When the Si–vacancy complex (Si<sub>Al</sub>–V<sub>O</sub>) in α-aluminium oxide (R-3c, No. 167) (charge -1, atom: Al with 5 O at 1.87 to 2.07 Å and 1 Si at 2.34 Å, 2.0 Å from the defect) is calculated with r²SCAN, the ground-state q<sub>Bader</sub>(Al) is 2.37 e and the Al Bader charge variation ΔQ with respect to the perfect lattice is -0.14 e.
When a Re-on-Al substitution in w-aluminium nitride (charge 0, atom: Al with 4 N at 1.89 to 1.95 Å, 4.5 Å from the defect) is calculated with r²SCAN, the ground-state q<sub>Bader</sub>(Al) is 2.40 e and the Al Bader charge variation ΔQ with respect to the perfect lattice is 0.00 e.
When Al substituting for C at the (111) coherent twin boundary in cubic carbon (Fd-3m, No. 227) (in the q = -1 charge state) is calculated with r²SCAN, the aluminum Bader net charge at the nearest site to the fault plane is 2.42 e, the d<sub>NN</sub>(Al), site closest to fault plane is 1.772 Å, the QTAIM charge of Al at a site remote from the fault is 2.42 e and the nearest-neighbor distance of Al far from the fault is 1.77 Å.